DFT results

Calculations on Cs$_2$SrSnI$_6$ (Pmn2$_1$, orthorhombic) with DFT-r2SCAN yield an average volume per atom of 46.8 Å³ per atom.
Calculations on KBi$_2$ (C2/m, monoclinic) with r2SCAN+rVV10 yield an average volume per atom of 38.2 Å³ per atom.
With r2SCAN+rVV10, we obtain for Ag$_{12}$GaI$_4$ (C222, orthorhombic) (non-spin-polarized) an average volume per atom of 23.7 Å³ per atom.
With DFT-r2SCAN, we obtain for Tl2MgO4 (Fd-3m) an average volume per atom of 14.0 Å³ per atom.